Calculated properties

Ge-Ge scission by HF2⁻(aq) (Ge model cluster: Ge(GeH3)(OH)2-GeH3), 2 additional explicit water molecules, 1 M etchant, direct pathway without adduct formation / ωB97M-V/C-PCM//B3LYP-D4 (remark: this method missed its lab check) / Gibbs free energy of the reactant complex relative to the separated reactants at 25 °C: 13.9 kJ mol⁻¹ / Gibbs free energy change from the isolated reactants to the first transition state, where the germanium–fluorine bond forms and the germanium–germanium bond breaks, at 25 °C: 104.7 kJ mol⁻¹ / relative Gibbs energy ΔG of the intermediate (bond cleaved, incoming group bound to the central atom, 25 °C, separated reactants as zero): 99.0 kJ mol⁻¹ / TS2 free energy vs. free reactants (3 H transfers, 25 °C): 115.3 kJ mol⁻¹ / ΔG(separated reactants → product complex) at 25 °C: -11.9 kJ mol⁻¹
the aqueous cleavage of the Ge-Si bond of Ge(SiH3)3-SiH3 (a cluster model of SiGe) by HF2⁻ with NH4⁺, 3 further explicit waters, etchant at 1 mol/L, its parts already together, direct path with no adduct / ωB97M-V/C-PCM//B3LYP-D4 (remark: this method missed its lab check) / Gibbs free energy of the reactant complex relative to the separated reactants at 25 °C: 38.6 kJ mol⁻¹ / Gibbs energy of the transition state relative to the separated reactants (Ge-F forms, Si-F forms, Ge-Si breaks and H transfer, 25 °C): 191.5 kJ/mol / ΔG(separated reactants → product complex) at 25 °C: 43.3 kJ mol⁻¹
the aqueous cleavage of the Ge-O bond of Ge(SiH3)3-OH (a cluster model of SiGe) by OH⁻, 3 further explicit waters, etchant at 1 mol/L, associative path / LC-ωPBE-D3(BJ)/SMD//B3LYP-D4 (remark: this method missed its lab check) / Gibbs free energy of the reactant complex relative to the separated reactants at 25 °C: 10.9 kJ mol⁻¹ / ΔG at 25 °C from the separated reactants to the first transition state (Ge–O bond formation with hydrogen transfer): 33.3 kJ mol⁻¹ / relative Gibbs energy of the intermediate adduct (25 °C, separated reactants taken as zero): 30.0 kJ mol⁻¹ / Gibbs energy of the Ge–O cleavage/H-transfer transition state TS2 at 25 °C relative to the reactants at infinite separation: 32.3 kJ mol⁻¹ / ΔG(separated reactants → product complex) at 25 °C: 9.7 kJ mol⁻¹
the aqueous cleavage of the Zn-O bond of Zn(OH)(H2O)2-OIn(OH)2(H2O) (a cluster model of an oxide of In, Ga, Zn or Sn, such as IGZO or ITO) by H2O2 (keeping its O-O bond), 3 further explicit waters, etchant at 1 mol/L, a path on which the metal first binds the new group / ωB97M-V/C-PCM//B3LYP-D4 (remark: this method missed its lab check; includes the metal's uptake of water; the metal may hold too few waters; forms with a further bridge, which can be much lower, were left out) / Gibbs free energy of the reactant complex relative to the separated reactants at 25 °C: -26.1 kJ mol⁻¹ / ΔG‡(TS1) vs. separated reactants (Zn–O formation, 25 °C): -15.4 kJ mol⁻¹ / relative free energy ΔG of IM1 at 25 °C (bond still intact, new ligand other than water at the metal centre, separated reactants taken as zero): -22.7 kJ mol⁻¹ / Gibbs free energy of the second transition state (H transfer) relative to the separated reactants at 25 °C: -18.7 kJ mol⁻¹ / Gibbs free energy of the second intermediate (bond intact, new non-water ligand on the metal) relative to the separated reactants at 25 °C: -17.8 kJ mol⁻¹ / Gibbs energy ΔG of the Zn–O bond-breaking transition state TS3 at 25 °C referenced to infinitely separated reactants: 6.3 kJ mol⁻¹
the aqueous cleavage of the Si-H bond of Si(GeH3)3-H (a cluster model of SiGe) by F⁻ with NH4⁺, 3 further explicit waters, etchant at 1 mol/L, its parts already together, associative path / r²SCAN-D4/SMD//B3LYP-D4 (remark: this method missed its lab check) / Gibbs free energy of the reactant complex relative to the separated reactants at 25 °C: 26.3 kJ mol⁻¹ / ΔG‡(TS1) vs. separated reactants (Si–F formation, 25 °C): 77.1 kJ mol⁻¹ / relative Gibbs energy of the intermediate adduct (25 °C, separated reactants taken as zero): 57.7 kJ mol⁻¹ / G(TS2) − G(separated reactants) for the Si–H bond-breaking and H-transfer step at 25 °C: 92.9 kJ mol⁻¹ / ΔG(separated reactants → product complex) at 25 °C: 2.4 kJ mol⁻¹
Si(CH2CH2CF3)(CH3)2-OSiH3 cluster (model of a silylated oxide or low-k film) undergoing Si-O bond scission by water with H3PO4 assistance in aqueous solution, 3 additional explicit water molecules, 1 M etchant, direct pathway without adduct formation / ωB97M-V/C-PCM//B3LYP-D4 (remark: this method missed its lab check) / Gibbs free energy of the reactant complex relative to the separated reactants at 25 °C: 32.7 kJ mol⁻¹ / ΔG(separated reactants → TS, 25 °C) for concerted Si–O bond formation and cleavage with 2 H transfers: 114.8 kJ mol⁻¹ / ΔG(separated reactants → product complex) at 25 °C: 37.1 kJ mol⁻¹
the aqueous cleavage of the In-As bond of In(OH)2(H2O)-AsH2 (a cluster model of InAs) by acid hydrolysis with H3O⁺, 1 further explicit water, etchant at 1 mol/L, hydrolysis / r²SCAN-D4/SMD//B3LYP-D4 (remark: this method missed its lab check; includes the metal's uptake of water; the metal may hold too few waters; with so few waters the separated reactants lie too high, so the etchant seems too reactive) / Gibbs free energy of the reactant complex relative to the separated reactants at 25 °C: -53.9 kJ mol⁻¹ / Gibbs energy of the first transition state relative to the separated reactants, 3 H transfers, 25 °C: 45.8 kJ mol⁻¹ / free energy of the intermediate with respect to the isolated reactants at 25 °C (bond unbroken, no new group on the metal center except water): -4.0 kJ mol⁻¹ / ΔG(separated reactants → product complex) at 25 °C: 12.0 kJ mol⁻¹
the aqueous cleavage of the In-O bond of In(OH)2(H2O)-OZn(OH)(H2O)2 (a cluster model of an oxide of In, Ga, Zn or Sn, such as IGZO or ITO) by acid hydrolysis with H3O⁺, 3 further explicit waters, etchant at 1 mol/L, hydrolysis / LC-ωPBE-D3(BJ)/SMD//B3LYP-D4 (remark: this method missed its lab check; includes the metal's uptake of water; the metal may hold too few waters; forms with a further bridge, which can be much lower, were left out) / Gibbs free energy of the reactant complex relative to the separated reactants at 25 °C: -42.9 kJ mol⁻¹ / free energy of the activated complex relative to the isolated reactants, In-O rupture and H transfer, 25 °C: -9.2 kJ mol⁻¹ / ΔG(separated reactants → product complex) at 25 °C: -35.2 kJ mol⁻¹
aqueous oxidation of the Si-P bond of SiH2(OH)-PH2 (a cluster model of phosphorus-doped silicon) by H2O2 with F⁻, 3 extra explicit H2O, preassociated etchant at 1 mol/L, multistep oxidation / r²SCAN-D4/SMD//B3LYP-D4 (remark: this method missed its lab check) / Gibbs free energy of the reactant complex relative to the separated reactants at 25 °C: 5.8 kJ mol⁻¹ / ΔG at 25 °C from the separated reactants to the first transition state (Si–O bond formation with hydrogen transfer): 47.9 kJ mol⁻¹ / relative Gibbs energy of the intermediate adduct (25 °C, separated reactants taken as zero): 43.6 kJ mol⁻¹ / ΔG(TS2) vs. separated reactants, P–O bond forming, Si–P and O–O bonds breaking, 2 H transfers, T = 25 °C: 33.5 kJ mol⁻¹ / ΔG(separated reactants → product complex) at 25 °C: -408.1 kJ mol⁻¹
aqueous cleavage of the Al-N bond of AlF2(H2O)-NHAl(OH)2(H2O) (a cluster model of AlN) by H2O2 (keeping its O-O bond), with 3 extra explicit water molecules and 1 M etchant, route where the new group first attaches to the metal / PBE0-D3(BJ)/SMD//B3LYP-D4 (remark: this method missed its lab check; includes the metal's uptake of water; the metal may hold too few waters; forms with a further bridge, which can be much lower, were left out) / Gibbs free energy of the reactant complex relative to the separated reactants at 25 °C: -13.2 kJ mol⁻¹ / ΔG‡(TS1) vs. separated reactants (Al–O formation, 25 °C): 9.9 kJ mol⁻¹ / ΔG of the intermediate vs. separated reactants (bond intact, new ligand other than H2O on the metal, 25 °C): -6.1 kJ mol⁻¹ / Gibbs energy of the Al–N cleavage/H-transfer transition state TS2 at 25 °C relative to the reactants at infinite separation: 46.9 kJ mol⁻¹ / ΔG(separated reactants → product complex) at 25 °C: -43.4 kJ mol⁻¹
oxidation of the Si-Si bond of SiH-Si by H2O2 with HCl in water, at a corner of a ten-atom silicon cage capped with H as on a (111) face (cluster model), extra explicit H2O: 3, etchant: 1 M and preassociated, oxidation: single-step / PBE0-D3(BJ)/SMD//B3LYP-D4 (remark: this method missed its lab check) / Gibbs free energy of the reactant complex relative to the separated reactants at 25 °C: 32.9 kJ mol⁻¹ / ΔGTS relative to separated reactants, 2 Si-O bond formations, Si-Si scission, O-O scission and transfer of 2 H, 25 °C: 128.3 kJ mol⁻¹ / ΔG(separated reactants → product complex) at 25 °C: -421.6 kJ mol⁻¹
HF-mediated scission of the Si–O bond of Si(CH2NH2)(OH)2-OSiH3, a cluster model of a low-κ film or a silane monolayer, in water, explicit solvation by 3 further H2O, 1 mol dm⁻³ etchant, by an associative mechanism / r²SCAN-D4/SMD//B3LYP-D4 (remark: this method missed its lab check) / Gibbs free energy of the reactant complex relative to the separated reactants at 25 °C: -43.8 kJ mol⁻¹ / ΔG‡(TS1) vs. separated reactants (Si–F formation, 25 °C): -12.7 kJ mol⁻¹ / relative Gibbs energy of the intermediate adduct (25 °C, separated reactants taken as zero): -28.3 kJ mol⁻¹ / G_rel(TS2) at 25 °C (Si–O bond rupture, isolated reactants = 0): 4.4 kJ mol⁻¹ / ΔG(separated reactants → product complex) at 25 °C: -27.5 kJ mol⁻¹